Computed values

cyclo[C(CH$_{2}$CH$_{3}$)(SiI)CHCHCHCH]* → (EtCp)* + SiI* on the Ni/Si-terminated NiSi(010) surface (axes b < a < c)
functional: RPBE//rev-vdW-DF2
barrier height from the adsorbed reactant to the transition state: 0.88 eV

zirconium boride [P6/mmm], $\mathrm{C_{i}}$ center, most stable site, C next to 2 B, C taken from diamond
functional: r2SCAN
remark: not checked against measurements
heat of solution without zero-point correction: 4.49 eV